Calculated properties

r²SCAN+D3(BJ) run on tetragonal As2In4NP (P-42m) finished: computed E_gap = 0.00 eV
sX-LDA run on triclinic CdMg2Se4Te2Zn3 (P1) finished: computed E_gap = 2.07 eV